Computed values

When an isolated sheet of ordered TaWS3.5Se0.5 [No. 8] (1-layer) is calculated with MACE-MPA-0 (machine-learned potential) (remark: doubtful: it includes the strain energy of another functional's geometry), the energy of formation is -0.9 eV/atom.
We ran DFT (PBEsol) on a S4 V1 Zr1(010) slab [No. 7] (18.1 Å slab) and found that its work function is 5.2 eV.